r2SCAN+rVV10 gives initially bare β-Si3N4(10-10), after replacing 0.8 N per nm² by 3 F each (1.32 nm² cell) (remark: a rebuilt layer, which a real surface needn't reach) a valence band maximum of the slab's upper half relative to vacuum of -6.64 eV and a LUMO energy of the top half of the slab with respect to the vacuum level of -3.24 eV.
r2SCAN+rVV10 predicts that a rearranged form of amorphous SiO2 with free OH (in-plane supercell area: 1.45 nm2) (remark: one patch of a glass that a learned potential made) has a valence band maximum of the slab's upper half relative to vacuum of -8.29 eV and a LUMO energy of the top half of the slab with respect to the vacuum level of -1.95 eV.
HSE06//r2SCAN+rVV10 predicts that initially bare amorphous HfO2, after adsorbing 0.8 HCl per nm² (1.20 nm² cell) (remark: one patch of a glass that a learned potential made) has a valence band maximum of the slab's upper half relative to vacuum of -7.84 eV and a LUMO energy of the top half of the slab with respect to the vacuum level of -2.37 eV.